Simulation summary

ZnSe (space group F-43m) doped with Na to 1.4×10²¹ cm⁻³ (6.25% substitution of Zn), periodic dopants in the neutral charge state, lattice vectors of the r2SCAN-relaxed undoped host, spin-orbit effects omitted; LAK on r2SCAN geometries (remark: not checked against measurements); Fermi level depth below the valence band maximum (undoped host, rigid-band approximation, same hole concentration) 0.220 eV; rigid-band density of states at the Fermi level of the undoped host at the same hole concentration 9.7e+21 per eV per cm³
BAs (space group F-43m) doped with C to 2.3×10²¹ cm⁻³ (6.25% substitution of As), periodic dopants in the neutral charge state, lattice vectors of the r2SCAN-relaxed undoped host, spin-orbit effects omitted; LAK on r2SCAN geometries (remark: not checked against measurements); Fermi level position below the valence band maximum of the undoped host at the same hole concentration with a jellium background 0.587 eV